{"formula": "Al9Mo2W", "sg": "Fmmm", "xc": "DFT (PBEsol)", "density of states within about 0.4 eV of the Fermi level [states/eV per atom]": 0.442}
{"formula": "Mo2Nb4V3", "sg": "P-3m1", "xc": "DFT (PBEsol)", "computed band gap [eV]": 0.00}
{"formula": "CaIn2O4", "sg": "Cmcm", "case": "+1% biaxial strain in the (100) plane", "xc": "DFT (PBEsol)", "energy relative to the unstrained cell [meV/atom]": 2.405, "mean in-plane stress, positive in tension [GPa]": 3.027}
{"formula": "S3Sn2Sr", "sg": "I4/mmm", "xc": "r2SCAN meta-GGA", "remark": "doubtful: the k-mesh, or the interpolation on it, may be too coarse", "onset of strong absorption (10 per μm) [eV]": 1.379}